{"compound": "β-Si3N4(0001) functionalized with 6.0 OH and 6.0 NH per square nanometer", "system": "reaction O-H* + InMe3 → O-InMe2* + CH4 (first ligand exchange), slab area 1.50 nm² per cell", "method": "HSE06-D3(BJ)//r²SCAN+rVV10 with a CCSD(T) cluster correction", "remark": "not checked against measurements", "pre-reaction adsorption energy (negative = energetically favorable) [eV]": -0.89, "energy of the separated products relative to the separated reactants [eV]": -1.58, "energy of reaction with all products still adsorbed, relative to the isolated reactants [eV]": -1.80, "ΔE_des (gaseous product) [eV]": 0.22}
{"compound": "α-cristobalite SiO2(101) terminated by 4.9 non-geminal single silanol groups per nm²", "system": "reaction O-SbCl2* + Te(SiMe3)2 → O-SbCl(Te(SiMe3))* + SiMe3Cl (ligand swap with a co-reactant; following O-H* + SbCl3 → O-SbCl2* + HCl; the grafted Sb is bonded to one O of the surface), periodic surface cell, 1.63 nm²", "method": "RPBE//r²SCAN+rVV10", "remark": "not checked against measurements", "ΔE_ads before reaction (negative if bound) [eV]": 0.31, "overall reaction energy, from separated reactants to separated products [eV]": -0.11, "reaction energy ΔE, separated reactants → separated products, at the most favorable site found [eV]": -0.31, "E(adsorbed products) − E(separated reactants), before desorption [eV]": 0.06, "energy required to desorb the gaseous product [eV]": -0.17}
{"compound": "Ge(100)-(2×1):H with one H per dimer atom", "system": "etch step F2(g) → 2 F (together on a further Ge), with the surface's Ge-Ge parted (the first reaction of F2 near the Ge-Ge dimer bond of (*Ge)2(*GeH)GeF), supercell cross-section 1.28 nm²", "method": "r²SCAN+rVV10", "remark": "not checked against measurements; a state is metallic, and so sensitive to the k-mesh; a state may be no true minimum; a structure isn't fully relaxed", "energy of adsorption before reaction (negative = favourable) [eV]": -0.09}
{"compound": "a-Al2O3 with 7.2 F/nm²", "system": "ligand transfer F* + Ga(NMe2)3 → NMe2* + GaF(NMe2)2, which hands NMe2 to a top Al atom (originally bonded to 2 O and 2 F), 1.11 nm^2 surface supercell", "method": "ωB97M-V//r²SCAN+rVV10", "remark": "not checked against measurements; one patch of a glass that a learned potential made; the surface is metastable, as it has a lower form", "adsorption energy of the reactant in the initial state, negative when bound [eV]": -2.21, "net reaction energy including product desorption, relative to the separated reactants [eV]": 0.22, "energy of the adsorbed products relative to the separated reactants, before desorption [eV]": -1.29, "E_des(product) [eV]": 1.51}
{"compound": "a-HfO2 with 6.7 F/nm²", "system": "ligand transfer F* + AlCl3 → Cl* + AlFCl2, which hands Cl to a top Hf atom (originally bonded to 5 F and 1 O), 1.19 nm^2 surface supercell", "method": "RPBE//r²SCAN+rVV10", "remark": "not checked against measurements; one patch of a glass that a learned potential made; the surface is metastable, as it has a lower form", "adsorption energy of the reactant in the initial state, negative when bound [eV]": -0.60, "net reaction energy including product desorption, relative to the separated reactants [eV]": 0.08, "energy of the adsorbed products relative to the separated reactants, before desorption [eV]": -0.83, "E_des(product) [eV]": 0.92}
{"compound": "hydrogen-passivated silicon (110) surface outside the reaction site", "system": "reaction Si3H8(g) → SiH(SiH3)2* + H* (dissociative adsorption) at two top atoms that face each other across a trough (bare Si and bare Si), periodic surface cell, 1.25 nm²", "method": "rev-vdW-DF2//r²SCAN+rVV10", "remark": "not checked against measurements", "ΔE_ads before reaction (negative if bound) [eV]": -0.54, "E(product) − E(separated reactants) [eV]": -2.58}